Simulation summary

Calculations on monoclinic ordered NiGe0.25Si0.75 (P21/m, No. 11) with SevenNet-0 (machine-learned potential) (remark: without LO-TO splitting) yield an ω_max(Γ) of 354 1/cm.